{"compound": "rhombohedral Ta6Ru7", "space_group": "R-3m, rhombohedral", "system": "V_Ta^{×} center (16-fold site), 52-atom cell, Ta-rich", "method": "DFT (PBEsol)", "formation energy [eV]": 2.94}
{"compound": "triclinic Sr8In2P", "space_group": "P-1, triclinic", "system": "In_i^{×} center, 33-atom cell, from the pure elements", "method": "DFT (PBEsol)", "formation energy [eV]": -0.62}
{"compound": "Y5PdCu4", "space_group": "P4/mmm", "system": "neutral Pd-on-Cu antisite (site 2 of 2), 40-atom cell, from the pure elements", "method": "HSE06 hybrid DFT", "remark": "doubtful: it includes the strain energy of another functional's geometry", "formation energy [eV]": -1.56}
{"compound": "orthorhombic magnesium sulfide", "space_group": "Pmmn, orthorhombic", "system": "V_S^{×} center (site 1 of 2), 72-atom cell, S-rich", "method": "DFT-LDA", "remark": "doubtful: it includes the strain energy of another functional's geometry", "formation energy [eV]": 4.51}
{"compound": "hexagonal chromium dinitride", "space_group": "P-6m2, hexagonal", "system": "V_Cr^{×} center, 36-atom cell, N-rich", "method": "DFT (PBEsol)", "formation energy [eV]": 4.97}
{"compound": "rhombohedral In3Al4AsSb6", "space_group": "R3m, rhombohedral", "system": "Sb_i^{×} center, 42-atom cell, from the pure elements", "method": "r2SCAN+D3(BJ)", "remark": "doubtful: it includes the strain energy of another functional's geometry", "formation energy [eV]": 3.11}
{"compound": "Ag2Cu", "space_group": "P-3m1", "system": "neutral Ag-on-Cu antisite (12-fold site), 36-atom cell, Cu-rich", "method": "r2SCAN meta-GGA", "formation energy [eV]": -0.24}
{"compound": "hexagonal Ti7Nb3Ga3Sb3", "space_group": "P-62m, hexagonal", "system": "Ga_Sb^{×} center, 32-atom cell, from the pure elements", "method": "MS0", "remark": "doubtful: it includes the strain energy of another functional's geometry", "formation energy [eV]": 0.14}
{"compound": "hexagonal Sr3Ca2Al5Sn", "space_group": "P-6m2, hexagonal", "system": "V_Sr^{×} center (5-fold site), 33-atom cell, from the pure elements", "method": "HSE06 hybrid DFT", "remark": "doubtful: it includes the strain energy of another functional's geometry", "formation energy [eV]": 2.32}
{"compound": "monoclinic InGa5P4As2", "space_group": "Pm, monoclinic", "system": "V_Ga^{×} center (site 1 of 5), 24-atom cell, from the pure elements", "method": "PET-MAD-S 1.6 (machine-learned potential)", "formation energy [eV]": 4.18}
{"compound": "tetragonal ScHf2Zr4Ti", "space_group": "P4/mmm, tetragonal", "system": "Ti_i^{×} center, 32-atom cell, from the pure elements", "method": "r2SCAN meta-GGA", "formation energy [eV]": 2.06}
{"compound": "trigonal Ti3WAl2C2", "space_group": "P3m1, trigonal", "system": "Al_C^{×} center (next to 6 Ti), 32-atom cell, from the pure elements", "method": "DFT (PBEsol)", "formation energy [eV]": 6.32}
{"compound": "tetragonal YNiCuSi2", "space_group": "I-4m2, tetragonal", "system": "V_Si^{×} center, 25-atom cell, from the pure elements", "method": "DFT-LDA", "remark": "doubtful: it includes the strain energy of another functional's geometry", "formation energy [eV]": 3.20}
{"compound": "rhombohedral Zr2RuZn3", "space_group": "R-3m, rhombohedral", "system": "Zr_Zn^{×} center, 24-atom cell, from the pure elements", "method": "DFT (PBEsol)", "formation energy [eV]": 0.63}
{"compound": "triclinic Cd5S2Se2Te", "space_group": "P1, triclinic", "system": "V_Cd^{×} center (next to 3 S and 1 Se), 30-atom cell, from the pure elements", "method": "HSE06 hybrid DFT", "remark": "doubtful: it includes the strain energy of another functional's geometry", "formation energy [eV]": 4.66}
{"compound": "triclinic In6P3As2Sb", "space_group": "P1, triclinic", "system": "Sb_P^{×} center (site 3 of 3), 36-atom cell, from the pure elements", "method": "HSE06 hybrid DFT", "remark": "doubtful: it includes the strain energy of another functional's geometry", "formation energy [eV]": 0.27}
{"compound": "Li2PbGeS3Se", "space_group": "Cm", "system": "neutral Ge-on-Pb antisite, 32-atom cell, from the pure elements", "method": "DFT (PBEsol)", "formation energy [eV]": 1.08}
{"compound": "tetragonal Sc2TiNi9", "space_group": "P4/mmm, tetragonal", "system": "Ni_Ti^{×} center, 48-atom cell, from the pure elements", "method": "r2SCAN+rVV10", "remark": "doubtful: it includes the strain energy of another functional's geometry", "formation energy [eV]": 2.43}
{"compound": "tetragonal Pt5SiBi", "space_group": "P4/mmm, tetragonal", "system": "V_Pt^{×} center (11-fold site), 28-atom cell, from the pure elements", "method": "r2SCAN+SOC", "remark": "doubtful: it includes the strain energy of another functional's geometry", "formation energy [eV]": 0.69}
{"compound": "tetragonal Cu6TaVTe8", "space_group": "P-4m2, tetragonal", "system": "Vac_Te^{×} center (next to 3 Cu and 1 V), 32-atom cell, from the pure elements", "method": "HSE06 hybrid DFT", "remark": "doubtful: it includes the strain energy of another functional's geometry", "formation energy [eV]": 2.87}
{"compound": "monoclinic Au3Sb2", "space_group": "P21/c, monoclinic", "system": "Sb_i^{×} center, 30-atom cell, Sb-rich", "method": "r2SCAN meta-GGA", "remark": "doubtful: it includes the strain energy of another functional's geometry", "formation energy [eV]": 1.87}
{"compound": "Ti2WSi2", "space_group": "P4/mbm", "system": "neutral Si vacancy, 30-atom cell, from the pure elements", "method": "r2SCAN+SOC", "remark": "doubtful: it includes the strain energy of another functional's geometry", "formation energy [eV]": 3.17}
{"compound": "orthorhombic ZrTiGeSi3", "space_group": "C2221, orthorhombic", "system": "Zr_Ge^{×} center, 36-atom cell, from the pure elements", "method": "HSE06 hybrid DFT", "remark": "doubtful: it includes the strain energy of another functional's geometry", "formation energy [eV]": 0.98}
{"compound": "Mg2PtPd", "space_group": "Cmmm", "system": "neutral Pt vacancy, 32-atom cell, from the pure elements", "method": "WC", "remark": "doubtful: it includes the strain energy of another functional's geometry", "formation energy [eV]": 2.12}
{"compound": "Zr2FePtSb2", "space_group": "I-42d", "system": "neutral Fe-on-Pt antisite, 24-atom cell, from the pure elements", "method": "MACE-MPA-0 (machine-learned potential)", "formation energy [eV]": 1.55}
{"compound": "cubic ScHfPtPd", "space_group": "F-43m, cubic", "system": "V_Pt^{×} center, 32-atom cell, from the pure elements", "method": "HSE06 hybrid DFT", "remark": "doubtful: it includes the strain energy of another functional's geometry", "formation energy [eV]": 3.39}
{"compound": "rhombohedral Y8GeP3Te4", "space_group": "R-3m, rhombohedral", "system": "Y_i^{×} center, 32-atom cell, from the pure elements", "method": "r2SCAN meta-GGA", "formation energy [eV]": 4.46}
{"compound": "rhombohedral Pb4SSeTe2", "space_group": "R-3m, rhombohedral", "system": "V_Se^{×} center, 32-atom cell, from the pure elements", "method": "SCAN", "remark": "doubtful: it includes the strain energy of another functional's geometry", "formation energy [eV]": 2.48}
{"compound": "tetragonal Nb2IrRh", "space_group": "P4/mmm, tetragonal", "system": "Rh_Ir^{×} center, 32-atom cell, from the pure elements", "method": "HSE06 hybrid DFT", "remark": "doubtful: it includes the strain energy of another functional's geometry", "formation energy [eV]": 0.20}
{"compound": "Bi2Sb2Se3Te3", "space_group": "C2/m", "system": "neutral F interstitial, 30-atom cell, from the pure elements", "method": "rVV10", "remark": "doubtful", "formation energy [eV]": -1.99}
{"compound": "monoclinic Mg3ZnO4", "space_group": "C2/m, monoclinic", "system": "Zn_Mg^{×} center (site 2 of 3), 32-atom cell, from the pure elements", "method": "r2SCAN meta-GGA", "formation energy [eV]": 2.67}
{"compound": "I", "space_group": "Cmcm", "system": "neutral I interstitial, 32-atom cell, from the pure elements", "method": "SCAN", "remark": "doubtful: it includes the strain energy of another functional's geometry", "formation energy [eV]": 1.67}